Calculated properties

Task: estimate the LDA result for NiZnSb (No. 216).
Answer: density of states within about 0.4 eV of the Fermi level 0.374 states/eV per atom

Q: What does r²SCAN give for hP12-tungsten diboride (remark: doubtful: it includes the strain energy of another functional's geometry)?
A: The energy of formation is -0.33 eV/atom.

Task: estimate the PBE+D3(BJ) result for an ultrathin sheet of MgI<sub>2</sub> (magnesium iodide) (two layers, parallel, I over a deeper I).
Answer: binding energy of the two layers 0.209 J/m²

Experimentally, SiS2 (Ibam) has a formation enthalpy of -250.6 kJ/mol (298 K).
Task: estimate the r2SCAN+D3(BJ) result for orthorhombic SiS2 (Ibam).
Answer: energy of formation -0.83 eV/atom

Q: What does PET-OMat-S (machine-learned potential) give for Mn<sub>2</sub>AsP (No. 14) (2 + 2 superlattice)?
A: The shear modulus (Hill average) is 94.75 GPa, the Young's modulus (Hill average) is 236.5 GPa, the Poisson's ratio (Hill average) is 0.248, the longitudinal speed of sound in a polycrystal is 6.431 km/s, the transverse speed of sound in a polycrystal is 3.723 km/s and the elastic Debye temperature is 521.8 K.

Q: What does r²SCAN give for TaWMo<sub>2</sub>As<sub>4</sub> (No. 25)?
A: The density of states within about 0.4 eV of the Fermi level is 0.473 states/eV per atom.

Q: What does PBEsol give for Nb<sub>2</sub>CN (No. 129)?
A: The density of states within about 0.4 eV of the Fermi level is 0.413 states/eV per atom.

Q: What does RPBE give for ScTaO<sub>4</sub> (scandium tantalate) (No. 65) (remark: doubtful: it includes the strain energy of another functional's geometry)?
A: The energy of formation is -2.98 eV/atom.

Task: estimate the r²SCAN result for InGaPAs (Pmm2) (3 + 3 superlattice).
Answer: mean distance from Ga to its 4 nearest neighbours 2.441 Å

Q: What does r²SCAN give for Pd<sub>2</sub>AgSn (No. 225) (remark: doubtful: it includes the strain energy of another functional's geometry)?
A: The energy of formation is -0.37 eV/atom.

Q: What does SCAN give for an ultrathin sheet of NbSeTe (remark: doubtful)?
A: The work function is 5.02 eV.

Q: What does PBE give for BaSrTi<sub>2</sub>O<sub>6</sub> (BST50) (No. 99) (2 + 2 superlattice)?
A: The density is 5.366 g/cm³, the mean distance to the nearest neighbour is 2.080 Å, the lattice constant a is 3.964 Å, the lattice constant c is 16.41 Å, the mean distance from Ba to its 12 nearest neighbours is 2.870 Å and the mean distance from Sr to its 12 nearest neighbours is 2.809 Å.